Computed values

Zr diffusion in bulk Rh by RPBE (remark: the same calculation in r2SCAN missed its lab check) => relative energy of substitutional Zr, referenced to the most stable Zr state there 0.00 eV, substitutional zirconium–rhodium vacancy pair energy relative to the most stable zirconium state there 1.56 eV
Zr diffusion along the Cu(111)/Ti(0001) coincidence interface, heterointerface cell of 4:3 surface cells at 30°, Ti lattice strained to fit by -0.6% and -0.6% by GGA-PBEsol (remark: the same calculation in r2SCAN missed its lab check; an idealized interface) => relative energy of substitutional Zr, referenced to the most stable Zr state there 0.00 eV, substitutional zirconium–copper vacancy pair energy relative to the most stable zirconium state there 0.34 eV, energy of interstitial or interstitialcy Zr above the most favourable Zr configuration there 0.66 eV